triclinic CuGaGeP₃ (P1̄, triclinic) / r2SCAN+rVV10 / density of states at the Fermi level 0.15 per eV per atom
monoclinic HB₃O₅ (P2₁, monoclinic) / DFT-r2SCAN / calculated electronic band gap 8.44 eV
monoclinic AlHf₃N₅ (P2₁/m, monoclinic) / DFT-r2SCAN / E_f -1.79 eV atom⁻¹
orthorhombic Yb₂MoN₄ (Fddd, orthorhombic) / DFT-r2SCAN / mass per unit volume 8.30 g/cm3 / formation energy with respect to competing phases 35 meV per atom / cohesive energy 5.21 eV atom⁻¹
La2CuTiO6 (P21/c), double counting: following, kelvin: 600 / r2SCAN+DMFT at 600 K, paramagnetic / largest long-lived local moment along one axis in paramagnetic DMFT 0.82 Bohr magnetons
orthorhombic NaRuO₃ (Pnma, orthorhombic) / DFT-r2SCAN / largest altermagnetic splitting between spin-up and spin-down bands 0.20 eV / mean altermagnetic band splitting 0.032 eV / energy gain of the most stable altermagnetic configuration over the lowest non-altermagnetic one 18.4 meV per magnetic atom
monoclinic Fe₁₉Ga₉O₄₀ (C2, monoclinic) / r2SCAN+U / magnetic moment 0.90 μB per atom
Cs5Ca10Br2Cl2F21 (C2) / DFT-PBEsol / magnetic moment 0.00 μB per atom
hexagonal aluminum arsenate (P6̄2c, hexagonal) / r2SCAN+rVV10 / mass per unit volume 3.18 g/cm3 / formation energy with respect to competing phases 149 meV per atom / cohesive energy 5.12 eV atom⁻¹ [experiment: AlAsO4 (P3121): density 3.25 g/cm³]
CsAu (P213) / DFT-r2SCAN / mass per unit volume 6.71 g/cm3 / formation energy with respect to competing phases 77 meV per atom / cohesive energy 2.34 eV atom⁻¹ [experiment: CsAu (CsCl type, Pm-3m): density 7.065 g/cm³]
rhombohedral Cs₂BaI₄(101̄1) slab (R3̄, rhombohedral) / DFT-r2SCAN / surface energy γ 0.13 J m-2
tetragonal barium carbide (I4̄m2, tetragonal) / DFT-r2SCAN / V/N 26.9 A^3/atom
hexagonal V₃CS₂ (P6₃/mmc, hexagonal) / DFT-r2SCAN / magnetic moment 0.00 μB per atom
tetragonal Zn₄SnP₄ (P4₂/nmc, tetragonal), no spin / r2SCAN+rVV10 / E_f -0.25 eV atom⁻¹
monoclinic Ni₂InSb₃ (P2₁, monoclinic) / r2SCAN+rVV10 / E_f -0.16 eV atom⁻¹
tetragonal CrTh₄O₈ (P4̄, tetragonal) / DFT-r2SCAN / magnetic moment 0.00 μB per atom
cubic Sc₂RhSb (Fm3̄m, cubic) / DFT-r2SCAN / bulk modulus K 107 GPa
trigonal Zn₂InCrS₅ (P3m1, trigonal) / r2SCAN+rVV10 / mass per unit volume 4.28 g/cm3 / formation energy with respect to competing phases 55 meV per atom / cohesive energy 3.70 eV atom⁻¹
monoclinic ZnFe₃(P₂O₇)₂ (P2₁/c, monoclinic) / r2SCAN+U (remark: the magnetic order is undecided) / maximum local magnetic moment 3.44 Bohr magnetons / J_s 0.20 T / energy change from FM to the most stable non-FM ordering -3 meV per magnetic atom
tetragonal TiSn₂As₄ (I4/mmm, tetragonal) / r2SCAN+rVV10 (remark: the magnetic order is undecided) / maximum local magnetic moment 0.19 Bohr magnetons / J_s 0.02 T / absolute spin polarisation at the Fermi level 1 % / energy change from FM to the most stable non-FM ordering 2 meV per magnetic atom
orthorhombic InVO₃ (I2₁2₁2₁, orthorhombic) / r2SCAN+U / mass per unit volume 6.04 g/cm3 / formation energy with respect to competing phases 33 meV per atom
orthorhombic MgVSiO₄(100) slab (Pnma, orthorhombic) / DFT-r2SCAN / VBM depth below vacuum 2.22 eV
tetragonal Ti₃MnC (P4/nmm, tetragonal) / DFT-r2SCAN / maximum local magnetic moment 2.64 Bohr magnetons / J_s 0.00 T / absolute spin polarisation at the Fermi level 0.00 % / energy change from FM to the most stable non-FM ordering -267.4 meV per magnetic atom
tetragonal In₂IrO₆ (P4₂/mnm, tetragonal) / DFT-r2SCAN / bulk modulus K 188 GPa
tetragonal ZnAl₂SnAs₄ (I4̄2m, tetragonal) / DFT-r2SCAN / V/N 24.0 A^3/atom
orthorhombic BaSbS₂F (Pnma, orthorhombic) / HSE06+D3 / calculated electronic band gap 1.01 eV
monoclinic ZrAu₂AsP (P2₁/m, monoclinic) / r2SCAN+rVV10 / magnetic moment 0.00 μB per atom
orthorhombic Mn₅CP₂ (Pnma, orthorhombic), no spin / r2SCAN+rVV10 / V/N 10.2 A^3/atom
hexagonal Na₂NbSe₃ (P6₃/mcm, hexagonal), bands: r2scan, kelvin: 300 / r2SCAN+DMFT on the frontier bands at 300 K, paramagnetic / paramagnetic gap from DMFT on the frontier bands 0.0 eV / paramagnetic-state persistent on-site moment (one Cartesian component) from dynamical mean-field theory on the frontier bands 0.5 Bohr magnetons
VMo (Imma), (011) surface / DFT-r2SCAN / surface energy γ 3.18 J m-2
VRu3Si2 (Cmcm), (100) surface / DFT-r2SCAN / work function Φ 4.73 eV
hexagonal Ni₃ZnAs₂(0001) slab (P6/mmm, hexagonal), no spin / DFT-r2SCAN / surface energy γ 0.87 J m-2